Computed values

## YZnIn (P6₃/mmc, No. 194)
DFT (PBEsol) results
density of states N(E) averaged over approximately EF ± 0.2 eV: 0.603 states/eV per atom
energy difference ΔE with respect to the C2/m phase: -13.22 meV per atom